Simulation summary

| Crystal | Symmetry | System | Theory | Total magnetic moment per atom [Bohr magnetons per atom] |
|---|---|---|---|---|
| CrGeAl2 | I4/mmm | applied [100]–[001] shear of +5.4% | DFT-r2SCAN | 0.00 |
| MnAgCuAl | F-43m | +1% (001) biaxial strain | DFT (LDA) | 0.88 |